DFT results

HSE run on trigonal Cd1 Cl6 In2 (space group No. 149) finished: calculated energy gap = 3.13 eV
HSE run on AcPtSb (space group P63/mmc) finished: calculated energy gap = 0.00 eV